compound  space group  system  theory  result
Al3 As6 Ga2 Sb1  P3m1  -  r²SCAN  formation energy per atom -0.36 eV/atom
Be2 Mg1 S3  Cc  -  r²SCAN  bulk modulus B0 83 GPa
Ti1 W1  I4/mmm  -  WC  calculated energy gap 0.00 eV
Al1 As2 B2 P1  Imm2  +2% strain along [010], no Poisson relaxation  HSE06  calculated energy gap 1.40 eV
HfTi2C2N  P3m1  -  vdW-DF3-opt2  formation energy per atom -1.34 eV/atom
Ge3 O8 Pb1  Cmmm  -  PBEsol  Hill shear modulus 93.92 GPa; Young's modulus (Voigt–Reuss–Hill average) 243.1 GPa; Poisson's ratio from the Hill-averaged bulk and shear moduli 0.294; longitudinal acoustic velocity (polycrystalline average) 6.654 km/s; polycrystalline transverse sound velocity 3.592 km/s
FeRuSi8  Cmmm  -  SevenNet-0 (machine-learned potential)  mean atomic volume 14.8 Å3/atom
Cu2 La1 Pt3  P6/mmm  using the LaNi₃Cu₂ cell parameters  optB88-vdW  electronic density of states near the Fermi level (within about 0.2 eV) 0.460 states/eV per atom
Br4 Ge1 K2  C2/m  (001) biaxial strain, ε = +0.5%  BEEF-vdW  mean atomic volume 34.4 Å3/atom
Li1 Mg2 Zr1  P4/mmm  -  WC  electronic density of states near the Fermi level (within about 0.2 eV) 0.767 states/eV per atom; avg. Fermi velocity vF 4.128 10⁵ m/s
Bi3 Br1 O4  P4/mmm  -  LDA  static εr 32.0
La3SbBiAs  C2/c  at 2 GPa  HISS+SOC  electronic density of states near the Fermi level (within about 0.4 eV) 0.116 states/eV per atom
CsNaCdS2  I-4m2  -  PBEsol  formation energy per atom -0.96 eV/atom
Al2 Cd3 Si2 Sr2 Zn1  C2  -  HSE06  electronic density of states near the Fermi level (within about 0.2 eV) 0.212 states/eV per atom
Al1 Os3  Fm3̄m  -  MACE-MPA-0 (machine-learned potential)  mean atomic volume 14.0 Å3/atom
Al1 O6 Sn2 Ta1  R3̄  -  rMS-RPBEl  formation energy per atom -1.92 eV/atom